{"compound": "S replacing Al at the Σ11(113)[1-10] symmetric tilt GB of L1_2-Al3Sc", "system": "replacing aluminum 2.6 Å from the grain-boundary plane, one solute atom for every 1.11 nm²", "method": "DFT (r2SCAN)", "remark": "not checked against measurements", "energy of the segregated solute minus that of the solute on a substitutional site in bulk Al3Sc [eV]": -0.61}